Relaxed structures from a DFT study of these cases:
- an O vacancy with added F near the interface of Al-doped HfO2/SiO2 on Si(001)
- an O vacancy near the interface of Al-doped HfO2/SiO2 on Si(001)

They can include metastable forms and reference structures, such as a clean host or a free molecule. Learned potentials proposed many of the starting structures, and made any amorphous part.

A periodic cell (Al4H4Hf30O129Si122, charge +1, net moment 1 μB), relaxed in HSE06:
289
Lattice="10.8885 0 0 0 10.8885 0 1.0586 -0.7859 38.2747" pbc="T T T"
O 0.201 5.322 0
O 3.002 2.77 0.149
Si 9.413 9.154 0.309
Si 1.981 1.53 0.408
Si 9.975 4.211 0.486
Si 6.465 0.725 0.569
Si 1.234 6.461 0.558
Si 7.262 6.89 0.55
Si 4.116 3.82 0.688
Si 4.823 9.895 0.665
Si 0.249 2.574 1.689
Si 8.328 10.74 1.704
Si 8.419 5.329 1.843
Si 0.114 8.095 1.762
Si 5.705 8.085 1.843
Si 3.006 10.819 1.798
Si 5.657 2.542 1.863
Si 2.884 5.39 1.871
Si 9.735 1.233 3.04
Si 7.039 3.95 3.147
Si 1.569 9.436 3.07
Si 1.552 3.94 3.172
Si 4.292 6.744 3.165
Si 9.722 6.726 3.216
Si 7.073 9.398 3.222
Si 4.277 1.261 3.268
Si 0.213 10.79 4.444
Si 8.414 2.597 4.478
Si 0.21 5.332 4.521
Si 5.663 5.338 4.484
Si 2.917 8.098 4.496
Si 2.915 2.632 4.572
Si 8.387 8.051 4.597
Si 5.673 10.768 4.552
Si 1.546 1.246 5.877
Si 7.043 1.264 5.866
Si 4.311 3.998 5.87
Si 9.736 3.972 5.876
Si 1.582 6.706 5.858
Si 6.999 6.68 5.903
Si 4.282 9.424 5.895
Si 9.776 9.438 5.864
Si 2.921 -0.096 7.249
Si 8.403 -0.1 7.21
Si 0.206 2.617 7.24
Si 5.67 2.628 7.218
Si 2.956 5.359 7.213
Si 0.222 8.065 7.222
Si 5.638 8.051 7.249
Si 8.374 5.324 7.253
Si 9.735 1.248 8.591
Si 4.308 1.274 8.591
Si 1.602 3.991 8.564
Si 7.008 3.97 8.612
Si 4.282 6.695 8.613
Si 9.742 6.716 8.596
Si 1.557 9.419 8.601
Si 7.033 9.435 8.565
Si 5.691 -0.092 9.933
Si 2.945 2.639 9.95
Si 8.367 2.585 9.944
Si 11.147 5.359 9.919
Si 2.918 8.065 9.948
Si 11.075 -0.114 9.96
Si 5.648 5.339 9.966
Si 8.367 8.086 9.954
Si 9.778 3.96 11.205
Si 4.314 9.424 11.25
Si 1.575 1.249 11.276
Si 4.301 3.985 11.346
Si 1.577 6.723 11.34
Si 6.99 6.734 11.307
Si 7.037 1.237 11.359
Si 9.698 9.447 11.359
Si 8.44 5.339 12.51
Si 2.982 -0.1 12.591
Si 11.084 2.605 12.606
Si 5.677 2.611 12.693
Si 2.97 5.387 12.702
Si 5.593 8.091 12.689
Si 11.077 8.087 12.686
Si 8.342 -0.121 12.804
Si 1.56 3.995 13.927
Si 7.093 4.043 13.909
Si 4.305 1.233 14.028
Si 9.68 6.696 13.972
Si 1.629 9.439 13.966
Si 9.751 1.293 14.089
Si 4.289 6.725 14.159
Si 6.905 9.404 14.159
Si 0.631 0.229 15.235
Si 2.765 2.496 15.235
Si 10.877 5.128 15.228
Si 6.212 5.786 15.183
Si 7.862 7.536 15.203
Si 8.628 2.975 15.321
Si 3.025 8.273 15.474
Si 5.245 10.512 15.494
O 1.659 1.389 15.738
O 9.775 4.05 15.757
O 4.133 9.386 15.941
H 3.372 3.124 16.434
O 0.672 5.697 16.589
H 8.245 7.798 16.616
O 6.075 5.127 16.69
O 11.199 10.384 16.665
O 7.954 2.557 16.757
O 2.251 7.743 16.844
O 5.658 0.328 16.914
Si 1.179 6.8 17.622
O 9.993 1.477 17.979
Si 10.617 0.005 18.052
Si 8.483 2.025 18.18
Si 5.591 5.367 18.188
O 10.775 7.593 18.217
O 4.017 5.047 18.256
Si 6.107 0.095 18.447
O 9.443 9.834 18.412
O 5.872 6.887 18.604
O 7.503 0.867 18.687
O 6.338 9.411 18.681
O 1.774 6.075 18.941
Si 9.687 8.391 19.061
O 6.279 4.36 19.242
O 0.792 -0.101 19.311
O 8.274 7.701 19.292
O 8.535 3.105 19.386
Si 6.656 8.02 19.417
Si 2.99 5.167 19.481
O 5.114 0.695 19.584
O 2.53 3.66 19.936
Si 7.46 3.952 20.235
O 10.373 8.802 20.565
O 8.26 5.27 20.747
Si 11.04 10.372 20.73
O 3.643 5.847 20.796
O 9.719 0.456 20.919
O 6.241 8.029 20.96
Si 2.221 3.069 21.413
Hf 5.043 0.846 21.534
O 6.834 3.165 21.527
O 7.095 -0.36 21.611
Si 8.556 0.233 21.997
O 3.532 2.307 22.098
Si 8.77 5.923 22.107
O 0.978 10.145 22.061
O 3.944 10.317 22.101
O 10.426 5.97 22.237
O 1.69 7.726 22.216
O 1.781 4.373 22.342
O 8.527 7.533 22.256
Al 7.112 8.722 22.275
Hf 3.006 6.393 22.565
Hf 10.638 8.2 22.719
O 9.149 9.901 22.993
O 8.385 1.446 23.053
O 8.159 5.036 23.318
O 5.628 1.484 23.432
Al 11.419 5.06 23.427
O 4.058 7.776 23.447
Hf 2.758 9.508 23.448
Hf 7.01 2.993 23.547
O 6.592 8.867 23.912
O 1.831 5.957 24.281
O 0.847 8.996 24.315
Hf 3.905 2.123 24.446
O 5.227 3.798 24.381
O 2.689 0.48 24.503
O 10.021 7.109 24.497
O 10.672 1.178 24.572
O 10.448 4.3 24.67
Hf 9.095 0.16 24.756
O 2.331 3.406 24.927
Hf 5.415 8.055 25.211
Hf 8.714 5.651 25.337
O 7.606 3.808 25.394
O 6.864 6.378 25.36
O 3.831 9.366 25.36
O 7.81 1.285 25.648
Hf 11.398 2.653 25.584
O 4.264 6.312 25.794
Hf 10.992 8.209 25.99
Hf 5.713 4.805 26.149
Hf 2.521 5.218 26.082
O 9.486 9.611 26.116
O 4.349 1.462 26.328
Hf 2.913 -0.113 26.585
O 1.583 1.498 26.838
O 3.942 4.088 26.996
O 1.26 6.723 27.021
Hf 8.19 2.588 27.098
O 0.982 4.22 27.144
O 9.513 7.135 27.077
O 6.374 8.575 27.067
O 1.468 9.311 27.115
O 10.158 2.286 27.267
O 8.842 4.656 27.262
O 6.282 3.285 27.561
O 6.166 5.855 27.936
Hf 8.465 9.147 27.895
Hf 10.502 5.554 28.126
O 7.943 0.17 28.238
O 3.86 8.99 28.2
Hf 4.428 2.414 28.258
O 3.099 0.743 28.523
Hf 1.017 2.47 28.593
Hf 2.033 7.987 28.641
Hf 5.595 7.664 28.736
O 3.538 6.548 28.984
O 10.109 9.383 29.061
O 2.763 3.283 29.215
O 7.975 2.777 29.335
Hf 7.019 4.663 29.279
O 7.6 8.112 29.35
O 5.436 0.886 29.373
O 10.908 4.033 29.528
O 11.508 6.638 29.599
Hf 3.877 -0.584 29.838
O 5.208 3.837 29.844
O 8.907 5.67 29.814
Hf 7.408 0.984 29.932
O 1.883 9.429 30.067
Hf 3.578 4.982 30.221
O 11.644 1.323 30.26
O 6.423 6.24 30.516
O 5.051 8.651 30.466
Hf 10.822 10.256 30.673
Al 8.068 7.02 30.778
O 8.903 0.08 31
Hf 10.912 5.307 31.126
O 1.953 4.89 31.431
O 3.821 -0.056 31.713
O 6.568 0.341 31.743
O 4.019 6.132 31.796
Al 1.169 2.023 31.892
O 7.465 8.202 32.008
O 9.429 6.547 32.095
O 10.031 9.095 32.243
O 10.88 3.368 32.29
Hf 5.421 7.59 32.273
O 11.773 7.031 32.53
Si 5.149 0.036 32.58
O 11.401 0.507 32.593
O 2.7 2.417 32.6
Hf 7.908 10.005 32.725
Si 10.331 7.646 32.942
O 7.228 3.421 33.135
O 5.68 9.51 33.16
Hf 2.542 6.015 33.255
O 6.217 6.027 33.259
O 5.084 1.384 33.431
O 3.527 7.981 33.37
O 9.115 1.35 33.527
O 4.624 3.908 33.509
Si 3.889 2.456 33.681
Si 6.137 4.519 33.768
Si 10.634 0.842 33.992
Si 10.944 3.631 33.963
O 1.03 4.854 34.12
Si 8.264 2.669 34.163
O 9.412 3.781 34.484
O 10.089 7.921 34.529
O 11.387 2.162 34.562
O 3.47 -0.472 34.664
O 7.589 -0.509 34.655
Si 3.185 8.834 34.727
O 10.607 -0.408 34.984
O 3.406 5.848 35.018
O 1.598 8.607 34.958
O 3.475 2.076 35.209
O 6.562 4.503 35.309
O 7.507 1.997 35.402
Si 10.995 8.959 35.455
Si 7.067 0.481 35.836
Si 3.866 0.615 35.838
O 4.005 8.192 35.952
O 5.458 0.456 36.111
Si 3.878 6.614 36.343
Si 6.363 4.926 36.835
O 5.298 6.128 36.914
O 10.87 8.855 37.044
O 2.914 0.239 37.104
O 7.818 0.182 37.231
H 10.388 2.874 37.539
O 7.749 5.423 37.458
O 2.806 6.48 37.521
H 5.599 8.792 37.524
O 5.854 3.629 37.615
O 9.387 7.202 38.268

A periodic cell (Al4H4Hf30O129Si122, charge +2), relaxed in HSE06:
289
Lattice="10.8885 0 0 0 10.8885 0 1.0586 -0.7859 38.2747" pbc="T T T"
O 3.004 2.777 0.14
Si 9.412 9.167 0.31
Si 1.978 1.542 0.411
Si 9.973 4.217 0.488
Si 6.467 0.741 0.581
Si 1.228 6.467 0.562
Si 7.267 6.904 0.553
Si 4.112 3.833 0.683
Si 4.829 9.906 0.667
Si 0.245 2.579 1.692
Si 8.327 10.745 1.712
Si 8.417 5.335 1.844
Si 0.108 8.1 1.766
Si 5.705 8.092 1.845
Si 3.003 10.823 1.794
Si 5.651 2.556 1.867
Si 2.878 5.396 1.873
Si 9.735 1.234 3.046
Si 1.568 9.437 3.072
Si 1.549 3.941 3.177
Si 7.038 3.954 3.151
Si 4.29 6.746 3.167
Si 9.718 6.727 3.221
Si 7.07 9.399 3.229
Si 4.271 1.264 3.268
Si 0.208 10.784 4.449
Si 8.407 2.593 4.482
Si 0.203 5.328 4.526
Si 5.656 5.335 4.49
Si 2.91 8.094 4.5
Si 2.906 2.626 4.578
Si 8.379 8.046 4.604
Si 5.665 10.765 4.554
Si 1.539 1.237 5.884
Si 7.036 1.256 5.871
Si 4.304 3.99 5.876
Si 9.729 3.963 5.883
Si 1.577 6.697 5.864
Si 6.991 6.671 5.911
Si 4.275 9.416 5.9
Si 9.77 9.43 5.871
Si 8.392 -0.114 7.216
Si 5.659 2.614 7.224
Si 11.083 2.602 7.248
Si 2.945 5.344 7.221
Si 0.211 8.05 7.229
Si 2.909 -0.111 7.256
Si 8.362 5.309 7.26
Si 5.625 8.038 7.257
Si 9.723 1.231 8.601
Si 4.297 1.256 8.598
Si 1.591 3.973 8.572
Si 6.997 3.95 8.621
Si 4.272 6.676 8.622
Si 9.731 6.698 8.603
Si 1.547 9.4 8.609
Si 7.024 9.416 8.572
Si 5.677 -0.115 9.94
Si 11.129 5.334 9.928
Si 11.059 -0.139 9.968
Si 2.932 2.616 9.958
Si 8.35 2.562 9.956
Si 5.635 5.314 9.976
Si 2.902 8.04 9.958
Si 8.35 8.06 9.964
Si 9.759 3.937 11.218
Si 1.561 1.221 11.281
Si 1.56 6.692 11.35
Si 6.978 6.702 11.323
Si 4.304 9.394 11.257
Si 7.019 1.209 11.371
Si 4.289 3.956 11.358
Si 9.682 9.418 11.368
Si 8.421 5.305 12.54
Si 2.97 -0.132 12.592
Si 11.062 2.572 12.61
Si 5.659 2.579 12.711
Si 2.95 5.351 12.712
Si 11.052 8.049 12.696
Si 5.574 8.053 12.702
Si 8.319 -0.158 12.813
Si 1.543 3.951 13.935
Si 7.073 4.003 13.942
Si 4.286 1.193 14.04
Si 9.665 6.662 14.005
Si 1.614 9.402 13.958
Si 9.728 1.26 14.091
Si 4.265 6.686 14.175
Si 6.888 9.358 14.173
Si 0.607 0.186 15.215
Si 2.735 2.442 15.245
Si 10.865 5.078 15.242
Si 6.178 5.74 15.216
Si 7.835 7.491 15.236
Si 8.616 2.932 15.346
Si 2.995 8.239 15.48
Si 5.221 10.461 15.496
O 1.63 1.337 15.758
O 9.76 4.01 15.787
O 4.104 9.343 15.963
H 3.335 3.069 16.451
O 0.68 5.615 16.623
O 11.155 10.307 16.628
O 6.001 5.072 16.732
H 8.209 7.758 16.653
O 7.961 2.508 16.798
O 5.646 0.263 16.925
O 2.211 7.712 16.867
Si 1.142 6.763 17.62
Si 10.621 -0.076 18.029
O 10.012 1.405 18.01
Si 8.491 1.929 18.198
Si 5.568 5.249 18.244
O 10.725 7.492 18.255
Si 6.109 0.021 18.445
O 3.99 4.897 18.369
O 9.44 9.763 18.412
O 7.542 0.725 18.659
O 5.808 6.761 18.716
O 6.244 9.323 18.718
O 1.769 6.037 18.965
Si 9.648 8.331 19.079
O 0.837 -0.224 19.254
O 6.231 4.213 19.285
O 8.496 2.969 19.45
Si 2.777 4.883 19.369
O 8.222 7.667 19.35
Si 6.595 7.946 19.458
O 5.175 0.705 19.588
O 2.207 3.394 19.761
Si 7.407 3.798 20.291
O 10.366 8.749 20.571
Si 11.116 10.287 20.691
O 8.154 5.152 20.795
O 9.832 0.405 20.903
O 6.149 7.94 21.005
O 3.247 5.057 21.051
Si 2.533 3.456 21.362
Hf 5.147 1.027 21.508
O 6.764 2.977 21.571
O 7.208 10.423 21.565
O 1.587 7.52 21.948
Si 8.654 0.145 21.953
O 3.636 2.455 21.966
O 1.102 10.083 22.001
O 3.995 -0.355 22.127
Si 8.715 5.847 22.116
O 10.373 5.883 22.213
O 8.492 7.467 22.246
O 1.284 3.695 22.307
Al 7.091 8.678 22.253
Hf 3.017 6.536 22.57
Hf 10.644 8.099 22.684
O 8.449 1.376 22.984
O 9.271 9.862 22.998
Al 11.361 4.869 23.309
O 8.155 4.968 23.355
O 3.974 7.981 23.376
O 5.654 1.457 23.512
Hf 2.789 9.74 23.451
Hf 7.103 2.887 23.69
O 6.604 8.881 23.896
O 1.898 5.774 24.02
O 0.972 8.856 24.234
O 5.298 3.778 24.423
O 10.033 7.12 24.462
O 2.683 0.567 24.563
O 10.716 1.137 24.579
Hf 3.992 2.141 24.553
Hf 9.108 0.18 24.706
O 10.469 4.306 24.716
O 2.385 3.405 24.944
Hf 5.445 8.133 25.236
Hf 8.743 5.69 25.369
O 6.904 6.442 25.366
O 3.899 9.475 25.379
O 7.826 1.461 25.467
O 7.625 3.888 25.466
Hf 11.441 2.635 25.575
O 4.272 6.347 25.641
Hf 11.019 8.228 25.943
Hf 2.553 5.214 26.015
Hf 5.749 4.874 26.14
O 9.491 9.633 26.081
O 4.394 1.499 26.399
Hf 2.953 -0.1 26.677
O 1.604 1.508 26.864
O 1.337 6.76 26.921
O 3.961 4.178 26.992
O 9.575 7.104 27.005
Hf 8.209 2.618 27.116
O 1.029 4.245 27.126
O 6.387 8.659 27.051
O 1.464 9.354 27.084
O 10.177 2.329 27.236
O 8.817 4.683 27.354
O 6.299 3.342 27.563
O 6.169 5.941 27.912
Hf 8.498 9.297 27.892
Hf 10.548 5.569 28.108
O 7.961 0.333 28.162
O 3.857 9.12 28.169
Hf 4.471 2.498 28.314
O 3.096 0.843 28.588
Hf 1.079 2.517 28.601
Hf 2.051 8.037 28.612
Hf 5.639 7.746 28.748
O 3.586 6.656 28.972
O 10.13 9.492 29.022
O 2.798 3.373 29.22
Hf 7.085 4.753 29.236
O 7.645 8.22 29.325
O 5.457 0.946 29.384
O 7.99 2.848 29.356
O 10.94 4.08 29.522
O 11.548 6.69 29.536
O 5.247 3.926 29.829
O 8.943 5.753 29.808
Hf 3.87 -0.521 29.873
Hf 7.421 1.064 29.945
O 1.891 9.475 30.05
Hf 3.62 5.08 30.212
O 11.669 1.387 30.269
O 6.455 6.34 30.463
O 5.064 8.728 30.459
Hf 10.842 -0.556 30.678
Al 8.104 7.106 30.768
O 8.915 0.138 30.964
Hf 10.941 5.365 31.126
O 1.985 4.967 31.407
O 3.838 0.008 31.738
O 6.589 0.425 31.756
O 4.047 6.215 31.785
Al 1.18 2.089 31.908
O 7.484 8.274 31.997
O 9.457 6.617 32.078
O 10.05 9.161 32.222
O 10.889 3.443 32.27
Hf 5.447 7.659 32.286
O 0.911 7.103 32.498
Si 5.17 0.112 32.602
O 11.403 0.565 32.585
O 2.711 2.48 32.605
Hf 7.922 10.076 32.741
Si 10.36 7.715 32.929
O 7.23 3.469 33.132
O 6.239 6.079 33.236
O 5.714 9.58 33.158
Hf 2.565 6.084 33.253
O 5.102 1.464 33.438
O 3.561 8.042 33.379
O 9.121 1.401 33.517
O 4.623 3.979 33.504
Si 3.895 2.523 33.694
Si 6.146 4.574 33.765
Si 10.641 0.9 33.993
Si 10.944 3.703 33.951
O 1.024 4.934 34.086
Si 8.266 2.722 34.164
O 11.399 2.231 34.532
O 9.414 3.839 34.47
O 10.107 7.987 34.51
O 7.605 -0.451 34.66
O 3.506 -0.419 34.66
Si 3.202 8.891 34.741
O 1.609 8.671 34.941
O 10.622 -0.348 34.984
O 3.405 5.905 35.013
O 3.48 2.129 35.215
O 6.564 4.554 35.303
O 7.529 2.046 35.409
Si 11.009 9.014 35.458
Si 3.877 0.667 35.85
Si 7.082 0.533 35.854
O 3.997 8.234 35.971
O 5.472 0.515 36.11
Si 3.873 6.653 36.357
Si 6.357 4.954 36.841
O 5.297 6.162 36.909
O 10.873 8.884 37.04
O 2.915 0.265 37.094
O 7.828 0.217 37.242
H 10.388 2.879 37.54
O 7.746 5.437 37.462
O 2.797 6.493 37.522
H 5.62 8.811 37.521
O 5.833 3.651 37.6
O 1.259 4.541 38.269
O 9.389 7.214 38.255

A periodic cell (Al4FH4Hf30O129Si122, charge +1), relaxed in r2SCAN:
290
Lattice="10.8885 0 0 0 10.8885 0 1.0586 -0.7859 38.2747" pbc="T T T"
O 2.993 2.795 0.122
Si 9.412 9.193 0.293
Si 1.966 1.558 0.401
Si 9.968 4.255 0.461
Si 1.234 6.505 0.527
Si 7.267 6.924 0.549
Si 6.474 0.772 0.567
Si 4.111 3.852 0.648
Si 4.828 9.94 0.636
Si 0.24 2.617 1.668
Si 0.118 8.137 1.741
Si 8.335 10.781 1.694
Si 3.008 -0.033 1.78
Si 5.656 2.594 1.843
Si 2.889 5.432 1.832
Si 8.427 5.371 1.838
Si 5.703 8.129 1.819
Si 9.734 1.279 3.029
Si 1.554 3.988 3.143
Si 7.036 3.998 3.133
Si 4.289 6.787 3.138
Si 1.569 9.478 3.054
Si 4.276 1.308 3.247
Si 9.73 6.773 3.202
Si 7.072 9.439 3.205
Si 0.214 -0.052 4.431
Si 5.675 -0.072 4.532
Si 8.411 2.645 4.463
Si 0.218 5.378 4.503
Si 5.662 5.39 4.469
Si 2.918 8.141 4.476
Si 2.913 2.68 4.551
Si 8.389 8.098 4.58
Si 7.041 1.313 5.85
Si 1.586 6.754 5.841
Si 1.546 1.297 5.862
Si 4.307 4.049 5.853
Si 9.737 4.022 5.857
Si 7 6.733 5.888
Si 4.282 9.472 5.873
Si 9.773 9.488 5.851
Si 2.924 -0.048 7.229
Si 8.4 -0.045 7.197
Si 0.206 2.67 7.226
Si 5.668 2.679 7.2
Si 2.957 5.413 7.201
Si 8.377 5.378 7.234
Si 0.223 8.111 7.203
Si 5.64 8.109 7.234
Si 4.306 1.328 8.575
Si 9.732 1.304 8.579
Si 7.009 4.024 8.59
Si 1.597 4.051 8.551
Si 4.288 6.75 8.598
Si 9.746 6.766 8.584
Si 1.558 9.466 8.577
Si 7.028 9.497 8.555
Si 11.078 -0.066 9.934
Si 5.686 -0.026 9.932
Si 2.942 2.698 9.928
Si 8.366 2.651 9.931
Si 5.657 5.393 9.949
Si 11.143 5.41 9.923
Si 2.917 8.117 9.93
Si 8.372 8.147 9.931
Si 1.565 1.31 11.244
Si 9.769 4.013 11.217
Si 4.295 9.487 11.236
Si 4.303 4.039 11.323
Si 1.586 6.776 11.335
Si 7.006 6.793 11.282
Si 9.704 9.502 11.339
Si 7.035 1.317 11.353
Si 8.45 5.417 12.524
Si 2.965 -0.017 12.572
Si 11.069 2.628 12.604
Si 5.596 8.144 12.642
Si 5.675 2.695 12.698
Si 2.974 5.421 12.694
Si 11.085 8.148 12.675
Si 8.359 -0.042 12.773
Si 1.563 4.002 13.905
Si 7.078 4.148 13.926
Si 1.595 9.546 13.947
Si 4.298 1.3 14.014
Si 9.728 6.753 13.996
Si 9.742 1.338 14.129
Si 4.31 6.773 14.124
Si 6.919 9.478 14.077
Si 10.913 5.131 15.229
Si 6.261 5.938 15.206
Si 7.909 7.668 15.159
Si 0.59 0.255 15.34
Si 2.743 2.513 15.256
Si 8.602 3.053 15.308
Si 3.042 8.36 15.341
Si 5.272 10.562 15.422
O 1.648 1.411 15.806
O 9.774 4.098 15.79
O 4.163 9.43 15.862
H 3.362 3.166 16.436
O 0.848 5.624 16.563
H 8.229 7.997 16.567
O 7.819 2.66 16.697
O 2.224 7.86 16.686
O 6.223 5.474 16.796
O 11.139 10.416 16.781
O 5.694 0.327 16.853
Si 1.162 6.925 17.447
O 10.652 7.622 17.829
O 9.751 1.432 17.895
Si 8.314 2.119 18.132
O 4.031 5.157 18.103
Si 10.498 0.041 18.157
Si 5.596 5.584 18.251
Si 5.987 0.13 18.431
O 7.254 1.089 18.738
O 6.413 9.491 18.72
O 9.463 9.798 18.675
O 1.834 6.423 18.863
O 5.617 7.056 18.902
O 8.187 7.564 18.972
Si 9.66 8.215 18.951
Si 2.857 5.244 19.165
O 8.514 3.263 19.262
O 6.284 4.584 19.306
O 0.66 0.276 19.396
O 4.793 0.545 19.433
O 2.162 3.799 19.524
Si 6.721 8.105 19.454
Si 7.507 4.077 20.215
O 10.334 8.021 20.41
O 3.537 5.315 20.748
O 8.409 5.313 20.806
Si 11.098 0.524 20.92
O 9.504 0.896 20.97
Si 2.79 3.694 21.023
O 6.657 8.18 21.066
O 6.78 0.189 21.333
Hf 4.833 0.782 21.395
O 3.745 2.506 21.371
O 6.855 3.224 21.446
F 0.961 1.82 21.475
Si 8.252 0.429 21.866
O 11.463 10.201 21.91
O 1.863 7.767 22.066
Hf 10.809 8.35 22.245
O 3.726 10.271 22.161
O 1.943 4.277 22.252
Si 8.991 5.688 22.253
O 10.576 5.569 22.548
Al 7.503 8.5 22.51
O 8.752 9.842 22.537
Hf 2.965 6.317 22.579
O 8.826 7.293 22.665
O 8.086 1.337 23.222
O 8.115 4.773 23.284
O 5.237 1.538 23.423
Hf 6.758 2.947 23.421
O 4.145 7.59 23.465
Al 0.756 4.497 23.57
Hf 2.832 9.411 23.644
O 6.858 8.91 24.095
O 1.88 5.803 24.239
O 0.807 8.696 24.213
O 5.093 3.859 24.319
O 10.342 3.763 24.561
Hf 8.523 -0.283 24.678
O 2.645 0.385 24.651
O 10.288 0.597 24.655
O 1.993 3.249 24.689
Hf 3.817 2.165 24.817
Hf 8.7 5.062 25.265
O 6.904 6.143 25.297
Hf 5.511 7.875 25.269
O 7.481 3.375 25.382
O 3.9 9.226 25.402
Hf 11.188 2.101 25.462
O 10.19 6.268 25.715
O 7.557 0.804 25.881
O 4.264 6.211 25.906
Hf 11.005 8.111 26.026
O 9.279 9.272 26.01
Hf 2.448 5.138 26.077
Hf 5.686 4.695 26.155
O 4.439 1.234 26.485
O 3.84 3.711 26.626
Hf 2.958 -0.258 26.742
O 1.611 1.445 26.837
O 1.508 6.734 27.014
O 6.254 8.458 27.026
O 0.93 4.216 27.124
O 1.41 9.284 27.122
Hf 8.047 2.201 27.203
O 10.061 2.188 27.178
O 8.659 4.61 27.338
O 6.232 3.202 27.59
O 9.956 7.613 27.839
O 6.085 5.808 27.907
Hf 10.407 5.607 28.014
Hf 8.702 9.235 28.035
O 3.812 9.057 28.212
O 7.93 0.317 28.341
Hf 4.425 2.339 28.363
Hf 0.99 2.554 28.523
O 3.049 0.737 28.633
Hf 2.025 7.931 28.668
Hf 5.598 7.642 28.752
O 3.602 6.577 29.021
O 2.765 3.368 29.109
O 10.207 9.941 29.06
Hf 7.084 4.666 29.204
O 7.623 8.214 29.342
O 7.948 2.779 29.421
O 5.407 0.885 29.496
O 10.834 4.049 29.473
O 11.632 6.551 29.602
O 5.207 3.836 29.841
O 8.901 5.717 29.768
Hf 3.832 -0.601 29.945
Hf 7.398 1.024 30.096
O 1.863 9.424 30.137
Hf 3.599 4.993 30.244
O 11.71 1.481 30.299
O 6.437 6.278 30.439
O 5.035 8.654 30.485
Hf 10.934 -0.453 30.77
Al 8.071 7.059 30.754
O 8.915 0.16 31.134
Hf 10.923 5.318 31.064
O 1.966 4.825 31.449
O 3.81 -0.083 31.822
O 6.555 0.295 31.844
O 4.032 6.137 31.816
Al 1.205 2.175 31.922
O 9.455 6.594 32.039
O 7.471 8.238 32
O 10.091 9.139 32.231
Hf 5.419 7.62 32.29
O 10.868 3.452 32.356
O 0.915 7.03 32.521
O 11.449 0.636 32.636
O 2.748 2.465 32.636
Si 5.141 0.008 32.696
Hf 7.963 10.007 32.771
Si 10.369 7.676 32.908
O 7.264 3.449 33.129
O 6.271 6.054 33.209
Hf 2.552 6.014 33.268
O 5.666 9.473 33.267
O 3.514 8.001 33.357
O 5.113 1.4 33.487
O 4.667 3.939 33.521
O 9.144 1.414 33.59
Si 3.93 2.493 33.721
Si 6.178 4.558 33.749
Si 10.666 0.924 34.04
Si 10.941 3.71 34.033
Si 8.277 2.722 34.2
O 1.058 4.909 34.21
O 10.097 7.957 34.498
O 11.4 2.242 34.638
O 9.406 3.85 34.554
O 7.607 -0.469 34.686
O 3.473 -0.432 34.66
Si 3.196 8.866 34.713
O 10.635 -0.368 34.978
O 3.477 5.869 35.007
O 1.611 8.627 34.957
O 3.497 2.121 35.248
O 6.603 4.583 35.29
O 7.473 2.054 35.416
Si 11.004 8.989 35.436
Si 7.068 0.529 35.852
Si 3.868 0.643 35.855
O 4.033 8.231 35.934
O 5.459 0.469 36.145
Si 3.911 6.655 36.336
Si 6.376 4.958 36.826
O 5.323 6.172 36.939
O 10.867 8.886 37.026
O 2.894 0.249 37.1
O 7.847 0.241 37.236
H 10.369 2.921 37.52
O 7.765 5.42 37.471
O 2.807 6.527 37.488
H 5.619 8.846 37.49
O 5.834 3.639 37.554
O 1.254 4.582 38.241
O 9.382 7.24 38.249
